| Compound | System | Functional | Remark | Sb 3d5/2 BE (vs. E<sub>vac</sub> of the adsorbate-free surface, one-point calibration to experiment) [eV] |
|---|---|---|---|---|
| low-cristobalite SiO<sub>2</sub> (101) facet terminated by single silanols at 4.9/nm² | Sb atom (in ClHSSb; bonded to Cl and S, and to O of the surface) of the adsorbed product of the step O-SbCl2* + H2S → O-SbCl(SH)* + HCl (earlier: SbCl3 binds at O-H and loses Cl as HCl), coverage 0.61 per nm² | HSE06 ΔSCF on r²SCAN+rVV10 geometries | its lab check passed, but had no case like this; its calibration, in a metal, may not carry over; the product may have lower forms; less sure, as electrons probably drifted into a level that the hole pulls down | 536.54 |